Calculated properties

VAlO3 (P-1), (1 0 0) surface, outermost layer O, subsurface O and AlV by r2SCAN+U → outward relaxation of surface O atoms relative to the slab center -0.11 angstrom
Ba3Er2O5Cl2 (I4/mmm), (001) surface, ending in Cl over Ba by DFT (r2SCAN) → outward relaxation of surface Cl atoms relative to the slab center 0.00 angstrom
InPd3 (Pm-3m), (1 1 0) surface, outermost layer a half-occupied layer of Pd, subsurface PdIn by DFT (r2SCAN) → outward relaxation of surface Pd atoms relative to the slab center -0.21 angstrom
UPb (I41/amd), (101) surface, ending in Pb over U by DFT (r2SCAN) → outward relaxation of surface Pb atoms relative to the slab center -0.23 angstrom
Sr2ScO3F (P4/nmm), (001) surface, ending in F over Sr by DFT (r2SCAN) → outward relaxation of surface F atoms relative to the slab center -0.07 angstrom
AlInN2 (Pmc21), (1 1 0) surface, outermost layer AlInN2, subsurface AlInN2 by DFT (r2SCAN) → outward relaxation of surface Al atoms relative to the slab center -0.37 angstrom, outward relaxation of surface In atoms relative to the slab center -0.12 angstrom
PdFeTeO6 (P42nm), (1 0 0) surface, outermost layer O, subsurface 2 O by DFT (r2SCAN) → outward relaxation of surface O atoms relative to the slab center -0.01 angstrom
Al7Sr6O16F (I-42d), (1 1 0) surface, outermost layer O (out of AlO), subsurface a half-occupied layer of Al2O4, Al, O, SrO2, Al (out of AlO) and Sr by DFT (r2SCAN) → outward relaxation of surface O atoms relative to the slab center -1.31 angstrom